{"compound": "3C-silicon carbide", "space_group": "F-43m, cubic", "system": "copper interstitial defect, charge state +1", "method": "PBEsol (partly with r2SCAN force constants) + T-matrix", "remark": "not checked against measurements; the defect's scattering is probably a little low; a charged defect's resonance can depend on the cell's size", "ν_res, lowest resonant scattering frequency of phonons, sharp or broad, from phase shifts [THz]": 4.8}
{"compound": "C", "space_group": "Fd-3m", "system": "I on C's site, charge +2, 1 unpaired electron", "method": "HSE06 (partly with r2SCAN force constants) + T-matrix", "remark": "not checked against measurements; leaves out scattering by the defect's spin or reorientation; from a small supercell, whose images affect the defect strongly", "ν_res, lowest resonant scattering frequency of phonons, sharp or broad, from phase shifts [THz]": 4.6}